We ran r²SCAN on Zn2SnO4 (P4122) with 6.25% of the Sn atoms replaced by Ti (7.7×10²⁰ cm⁻³) (periodic array of neutral dopants, at the undoped r2SCAN lattice, site symmetry 2) (remark: not checked against measurements) and found that its mean nearest-neighbor distance of Ti is 2.001 Å, its shortest nearest-neighbor distance of Ti is 1.877 Å, its longest nearest-neighbor distance of Ti is 2.130 Å, its displacement of Ti from the lattice site is 0.10 Å and its mean nearest-neighbor distance of the replaced atom in the undoped host is 2.076 Å.